Formula; Space group; Case; Theory; Remark; Result
zinc blende boron nitride; -; nitrogen vacancy complexed with a substitutional sulfur impurity at the nitrogen site, charge +1, spin 1/2, about Cs symmetry, nucleus: B with 3 N at 1.50 to 1.55 Å, with the most spin, mean of 2 alike; HSE06; a lower, rearranged state exists; "quadrupole coupling eQVzz/h of ¹¹B 1.77 MHz; field-gradient asymmetry η 0.27; net spin on the atom (in its Voronoi cell) 0.248 electrons; net s spin on the atom (in its PAW sphere) 0.024 electrons; net p spin on the atom (in its PAW sphere) 0.123 electrons"
bare (110) surface of NiAl; -; ordered monolayer of the phosphonic acid C11H25O3P (R-PO(OH)2 → RPO3H* + ½ H2, R = undecyl); BEEF-vdW on rev-vdW-DF2 geometries; "not checked against measurements; a small difference, which magnifies errors"; reaction energy per added molecule (on going from 3.46 to 4.33 per nm², negative if favourable) -3.1 eV
α-cristobalite SiO2(101) with a surface NH2 density of 4.9 nm⁻²; -; "etch step (*O)SiF3 + HF(g) → *OH + SiF4(g) (HF breaking the last Si-O back bond; once the site has reacted with 2 HF), 1.63 nm² cell"; HSE06-D3(BJ)//r2SCAN+rVV10 with a ωB97M-V cluster correction; "not checked against measurements; the surface is metastable, as it has a lower form"; "adsorption energy before reaction (negative if bound) -0.75 eV; reaction energy (from the separated reactants to the separated products) 0.22 eV; reaction energy (from the separated reactants to the adsorbed products, before desorption) -0.26 eV"
Mo(PF3) on (110)-oriented tetragonal MoSi2 with a mixed Mo/Si terminating layer; -; -; rev-vdW-DF2; "this method missed its lab check; a ligand is bound by another atom than usual"; formation energy (against Mo(s), HF(g), PH3(g) and H2(g)) -1.32 eV
amorphous GeSe network; -; reaction Ge-Ge + H2O → Ge-OH + H-Ge of one molecule with one Ge-Ge bond, at one 2.56 Å bond picked as typical, with the attacked Ge bonded to 1 Se and 2 Ge, and the leaving Ge to 1 Se and 3 Ge at angles of 98°, 128° and 132° to the bond, at the transition state; r2SCAN+rVV10; "a learned potential made the glass; the attacked bond doesn't fully break"; "imaginary wavenumber with the rest of the glass held still 1149 cm-1; distance from the attacked Ge to the leaving Ge 2.44 Å; distance from the attacked Ge to the molecule's O 1.93 Å; distance from the molecule's O to the transferred H 1.45 Å; distance from the leaving Ge to the transferred H 1.73 Å"
1T-HfS2; P-3m1; Na on Hf's site; HSE06; -; "distance from the Na atom to its nearest neighbour, S (charge +1) 2.69 Å; displacement of the Na atom from the lattice site (charge +1) 2.43 Å; distance from the Na atom to its nearest neighbour, S (charge -3) 2.70 Å; displacement of the Na atom from the lattice site (charge -3) 0.00 Å"
reaction H3PO4(aq) + Al(OH)2(OAlCl2(H2O))(H2O)(aq) → P(O)(OH)2(OAlCl2(H2O))(aq) + Al(OH)3(H2O)(aq); -; undissociated molecules at 1 mol/L in pure water, no explicit solvent; DLPNO-CCSD(T)/CBS//B3LYP-D4 plus ωB97M-V/SMD solvation; checked against only a few measurements; Gibbs energy of reaction at 25 °C 5.8 kJ/mol
one excess Sc atom in methyl-terminated silicate glass (SiCOH) having 2 methyl groups per 3 Si atoms; -; charge +2, Fermi level at mid-gap, mean over cells' lowest sites; PBEsol on r2SCAN geometries; "not checked against measurements; the glass is a bond-switching model"; "solution energy (against bulk Sc) 1.13 eV; solution energy (against a free Sc atom) -3.41 eV"
hexagonal La2O3; P-3m1; N on O's site next to Y on La's site, charge 0, spin 1/2, on the O site with 6 La at a mean 2.73 Å, about Cs symmetry, nucleus: La with 6 O at 2.35 to 2.73 Å and 1 N at 2.87 Å, 2.87 Å from the atom with the most spin; DD-PBE0 on HSE06 geometries; the isotropic part lacks core polarization; "isotropic ¹³⁹La hyperfine coupling a -13.1 MHz; axial ¹³⁹La hyperfine coupling b (A∥ = a + 2b) 2.77 MHz"
amorphous In-Ga-Zn oxide (In:Ga:Zn = 5:1:6); -; "Zn atom (bonded to 3 O and 1 H; to 4 O without the defect; 1.71 Å from the defect) at an O vacancy holding one H (charge -1; as H on metal; the missing O was bonded to 1 In, 1 Ga and 2 Zn; nearest metals Ga at 1.5 Å, Zn at 1.9 Å, In at 2.0 Å, Zn at 2.7 Å and Zn at 2.8 Å)"; HSE06 on r2SCAN geometries; "such values missed their lab check; a learned potential made the glass; it may ionize in a larger cell; metals trap two of the electrons, and in HSE06 such forms are almost never as stable as charge +1"; quadrupole coupling C_Q of ⁶⁷Zn 40.6 MHz
NbC; Fm-3m; in tension along [111], other stresses relaxed; PBEsol; "not checked against measurements; in r2SCAN an instability sets in before the peak"; engineering tensile strain at the peak stress 35 %
dissociation of adsorbed MoOF4 into adsorbed MoF4 and O on CO-precovered Mo(110) (10.7 CO per nm²); -; 1.12 nm² cell; harmonic transition-state theory on rev-vdW-DF2; "this method missed its lab check on clean surfaces' barriers; a ligand has nearly left the adsorbed molecule; the barrier may be far too high, as the path may not begin at the reactant's lowest pose; the saddle has no imaginary mode on a rigid slab; may be too fast, as any rise to the separated fragments isn't counted"; "log10 of the forward rate constant in s⁻¹ (200 °C) 5.9; log10 of the forward rate constant in s⁻¹ (300 °C) 7.0; log10 of the forward rate constant in s⁻¹ (400 °C) 7.9"